Calculations on CaMgS8Tm5 [Immm] with the free ion's multiplets yield an effective paramagnetic moment μ_eff of the isolated f-electron ion at 300 K of 7.6 μB.